crystal & functional & remark & calculated band gap excluding tail states [eV] \\
\hline
amorphous As19Te81 & r²SCAN+D3 & a learned potential made the glass & 0.90 \\
amorphous Ge$_{18}$Si$_{10}$As$_9$Te$_{51.7}$Se$_{11.3}$ & r²SCAN+D3 & a learned potential made the glass & 1.14 \\
amorphous Sb$_{21}$Se$_{47.4}$Te$_{31.6}$ & r²SCAN+D3 & a learned potential made the glass & 0.96 \\
amorphous As$_{27}$Ge$_{18}$Se$_{42.9}$Te$_{12.1}$ & DFT-HSE06 & a learned potential made the glass & 1.89 \\
amorphous As$_{17}$Ge$_6$Se$_{64.7}$S$_{12.3}$ & DFT-HSE06 & a learned potential made the glass & 2.39 \\
amorphous As$_{35}$Ge$_{19}$S$_{46}$ & DFT-HSE06 & a learned potential made the glass & 2.44 \\
amorphous Ge$_{17}$Te$_{83}$ & DFT-HSE06 & a learned potential made the glass & 1.27 \\
amorphous Sb$_{24}$Ga$_{12}$Ge$_{11.5}$Se$_{52.5}$ & DFT-HSE06 & a learned potential made the glass & 1.88 \\